DFT-HSE06 predicts that half-Heusler HfPtGe (ε_[001] = +1.2%, uniaxial) has a lowest zone-center optical phonon frequency (negative if imaginary) of 171.0 cm^-1.